InGaZnO₄ (amorphous, quench rate = 3 K/ps), In atom (bonded to 6 O; to 7 O without the defect; 2.60 Å from the defect) at interstitial H (charge +1; as a hydroxyl; nearest metals In at 2.6 Å, In at 2.6 Å, In at 2.6 Å, Zn at 2.7 Å and Zn at 3.0 Å) by HSE06 on r2SCAN geometries (remark: such values missed their lab check, which had only other elements; a learned potential made the glass) → ¹¹⁵In nuclear quadrupole coupling constant (C_Q) -161 MHz